Simulation summary

We ran hybrid DFT (HSE06) on B on Ga's site next to a vacancy of Ga in zinc-blende GaAs (F-43m) (charge -2, spin 1/2, about Cs symmetry, nucleus: As with 1 B at 2.16 Å and 3 Ga at 2.49 Å, 3.48 Å from the atom with the most spin) (remark: the isotropic part lacks core polarization; in a test radical the isotropic part was over 25% off the all-electron value) and found that its principal HFCC A(⁷⁵As), smallest in magnitude is 53.4 MHz, its principal HFCC A(⁷⁵As), intermediate in magnitude is 56.3 MHz and its arsenic-75 hyperfine tensor eigenvalue with the largest absolute value is 101 MHz.